Simulation summary

With r2SCAN+rVV10, we obtain for Cd3GeO5 (P4/nmm, no. 129) a ρ_calc of 6.71 g/cm³, an energy above the convex hull of competing phases of 23 meV per atom and an E_coh per atom of 4.00 eV per atom.
With r2SCAN+rVV10, we obtain for Ca3AlP3 (Pnma, no. 62) a ρ_calc of 2.53 g/cm³, an energy above the convex hull of competing phases of -30 meV per atom and an E_coh per atom of 4.29 eV per atom.
Calculations on Ba2FeCrO8 (P2_1/m, no. 11) with r2SCAN meta-GGA yield a ρ_calc of 4.62 g/cm³, an energy above the convex hull of competing phases of -6 meV per atom and an E_coh per atom of 5.16 eV per atom.
With r2SCAN meta-GGA, we obtain for Ba2Ac2CuGa3 (Pmm2, no. 25) a ρ_calc of 6.53 g/cm³, an energy above the convex hull of competing phases of 64 meV per atom, an E_coh per atom of 3.34 eV per atom and a density of states at the Fermi energy of 0.61 per eV per atom.
With r2SCAN meta-GGA, we obtain for Ca2Co4Al9Si5 (P-3m1) a ρ_calc of 3.45 g/cm³, an energy above the convex hull of competing phases of 76 meV per atom, an E_coh per atom of 4.29 eV per atom and a density of states at the Fermi energy of 0.39 per eV per atom.
With r2SCAN meta-GGA, we obtain for ZrO(SO4) (C2/c) a ρ_calc of 3.49 g/cm³, an energy above the convex hull of competing phases of 45 meV per atom and an E_coh per atom of 5.63 eV per atom.
Calculations on Sr2InN (Cmcm, no. 63) with r2SCAN meta-GGA yield a ρ_calc of 4.83 g/cm³, an energy above the convex hull of competing phases of 18 meV per atom, an E_coh per atom of 3.34 eV per atom and a density of states at the Fermi energy of 0.36 per eV per atom.
Calculations on Co2Ni3RuP3 (Amm2, no. 38) with r2SCAN meta-GGA yield a ρ_calc of 8.05 g/cm³, an E_coh per atom of 4.91 eV per atom and a density of states at the Fermi energy of 0.537 per eV per atom.
Calculations on Cs2SiS3 (C2/m, no. 12) with r2SCAN+rVV10 yield a ρ_calc of 3.32 g/cm³, an energy above the convex hull of competing phases of -45 meV per atom and an E_coh per atom of 3.96 eV per atom.
Calculations on CaPd3H (Pm-3m, no. 221) with r2SCAN meta-GGA yield a ρ_calc of 8.51 g/cm³, an E_coh per atom of 3.86 eV per atom and a density of states at the Fermi energy of 0.264 per eV per atom.
With GGA-PBE, we obtain for L10 MnNi (P4/mmm, no. 123) a ρ_calc of 8.07 g/cm³, an energy above the convex hull of competing phases of -45 meV per atom, an E_coh per atom of 4.48 eV per atom and a density of states at the Fermi energy of 0.21 per eV per atom.
With r2SCAN+rVV10, we obtain for rhombohedral BiAlO3 (R3c, no. 161) a ρ_calc of 8.58 g/cm³, an energy above the convex hull of competing phases of 30 meV per atom and an E_coh per atom of 5.31 eV per atom. Measurements on it find a density of 8.201 g/cm³ (perovskite, from unit-cell volume).